Calculated properties

formula; symmetry; system; functional; remark; formation energy [eV]
Zr2Al2Si2C5; R-3m; neutral Si on the Zr site, 33-atom cell, from the pure elements; optB88-vdW; doubtful: it includes the strain energy of another functional's geometry; 3.82
RbScTe2; P63/mmc; neutral Rb vacancy, 32-atom cell, from the pure elements; LDA; doubtful: it includes the strain energy of another functional's geometry; 2.38
Ta2Nb5; C2/m; neutral Ta monovacancy, 28-atom cell, Nb-rich; r²SCAN; -; 3.12
VRh6Ga; P4/mmm; neutral Rh monovacancy (next to 8 Rh and 4 V), 32-atom cell, from the pure elements; SG4; doubtful: it includes the strain energy of another functional's geometry; 2.77
SnGe13; Cm; neutral Ge monovacancy (site 5 of 13), 42-atom cell, Ge-rich; LDA; doubtful: it includes the strain energy of another functional's geometry; 2.85
Co5Se8; I-4m2; neutral H interstitial, 26-atom cell, Se-rich; mBEEF; doubtful: it includes the strain energy of another functional's geometry; 0.16
ordered GaP0.125As0.5Sb0.375; Cm; neutral As monovacancy (site 4 of 4), 32-atom cell, from the pure elements; MACE-MPA-0 (machine-learned potential); -; 2.40
Cs4Ag2PBi; Amm2; neutral Ag monovacancy, 32-atom cell, from the pure elements; PBEsol; -; 1.11
La3CuAl3Si2; P31m; neutral Cu self-interstitial, 27-atom cell, from the pure elements; r2SCAN+D3(BJ)-ATM; -; 1.56
Pd6CuBi; P4/mmm; neutral Pd on the Bi site, 32-atom cell, from the pure elements; r2SCAN+SOC; doubtful: it includes the strain energy of another functional's geometry; 0.62
PdAl3; Pnma; neutral Al monovacancy (site 1 of 2), 32-atom cell, Pd-rich; HSE06; doubtful: it includes the strain energy of another functional's geometry; 0.52
NaY2AgSe4; P2/m; neutral Ag-on-Y antisite (site 1 of 2), 32-atom cell, from the pure elements; PET-OMat-S (machine-learned potential); -; 5.25
Ca4AuZn; P4/mmm; neutral Ar interstitial, 24-atom cell, from the pure elements; SevenNet-0 (machine-learned potential); -; 0.46
ordered Mg0.5Zn0.5GaAlO4; Imm2; neutral Mg on the Ga site, 28-atom cell, from the pure elements; WC; doubtful: it includes the strain energy of another functional's geometry; 0.53
ScGeSe; P4/nmm; neutral Se vacancy, 24-atom cell, from the pure elements; MS-B86bl; doubtful: it includes the strain energy of another functional's geometry; 2.03
Zn7SSe6; Imm2; neutral Zn self-interstitial, 28-atom cell, from the pure elements; r²SCAN; -; 3.17
Ir2Ga; P2/m; neutral H interstitial, 24-atom cell, Ga-rich; HSE06; doubtful: it includes the strain energy of another functional's geometry; 0.51
ordered GaP0.375As0.625; P2; neutral P on the As site (site 2 of 3), 32-atom cell, from the pure elements; r2SCAN+rVV10; doubtful: it includes the strain energy of another functional's geometry; -0.12
RuNiGe4; Fmmm; neutral Ru vacancy, 24-atom cell, from the pure elements; PET-MAD-S 1.6 (machine-learned potential); -; 1.57
Nb3W5; Im-3m; neutral W monovacancy (next to 6 Nb and 2 W), 32-atom cell, Nb-rich; PBEsol; -; 3.47
La5Pt2Sn; Fmmm; neutral La monovacancy (site 1 of 3), 32-atom cell, from the pure elements; mBEEF; doubtful: it includes the strain energy of another functional's geometry; 1.14
ordered Cd0.5Hg0.25Zn0.25S; P1; neutral Zn monovacancy, 32-atom cell, from the pure elements; PBEsol; -; 3.89
AgGa3Al; P63mc; neutral Ga-on-Ag antisite, 40-atom cell, from the pure elements; r²SCAN; -; 0.39
La2Rh3Al; R-3m; neutral Al on the Rh site, 24-atom cell, from the pure elements; r²SCAN; -; 1.26